Simulation summary

MoP (F-43m) | TPSS (remark: doubtful: it includes the strain energy of another functional's geometry) | energy relative to the WC-type phase 1002 meV/atom